Relaxed structures from a DFT study of a free-standing 0.71 nm thick (001) film of Ru2Al3 (I4/mmm); 5 atomic layers, both faces Al-terminated and cut 1.26 Å above the next Ru layer

They can include metastable forms, forms that only their symmetry keeps from distorting, and reference structures, such as a clean host or a free molecule. Many lattices were held, and may come from another functional.

A film (3 Al and 2 Ru atoms), relaxed in PBEsol:
5
Lattice="3.076 0 0 0 3.076 0 0 0 20.5" pbc="T T F"
Al 0 0 7.53
Ru 1.538 1.538 8.723
Al 0 0 10.25
Ru 1.538 1.538 11.777
Al 0 0 12.97

A film (3 Al and 2 Ru atoms), relaxed in r2SCAN:
5
Lattice="3.076 0 0 0 3.076 0 0 0 20.5" pbc="T T F"
Al 0 0 7.539
Ru 1.538 1.538 8.709
Al 0 0 10.25
Ru 1.538 1.538 11.791
Al 0 0 12.961
